the gas-phase reaction SiH2(N(CH3)2)(OH) + H2O = SiH(N(CH3)2)(OH)2 + H2 was studied in ωB97X-D3(BJ), where its Si-H distance (reacting bond in the first reactant) equals 1.49 Å, its Si-H Mayer bond order (reacting bond in the first reactant) equals 0.94, its Hirshfeld charge on the Si in the first reactant equals 0.41 e, its H-O distance (reacting bond in the second reactant) equals 0.96 Å and its H-O Mayer bond order (reacting bond in the second reactant) equals 1.00.
Within HSE06 + one-dimensional multiphonon theory, Re on Ti's site in rutile TiO2 (space group P42/mnm) (net spin 0 μB at charge +3 and 1 μB at charge +2) (remark: depends on the cell's size; from an extrapolated curve; other routes probably dominate; such values missed their lab check badly, and real capture can be far faster) is found to have a direct multiphonon capture cross-section at 300 K (electron capture at charge +3) of 1.2e-16 cm², a direct multiphonon capture cross-section at 150 K (electron capture at charge +3) of 1.5e-16 cm², a direct multiphonon capture cross-section at 450 K (electron capture at charge +3) of 1.2e-16 cm², a direct multiphonon capture coefficient at 300 K (electron capture at charge +3) of 1.5e-09 cm³/s and an activation energy of the capture cross-section near 300 K (electron capture at charge +3) of 0.00 eV.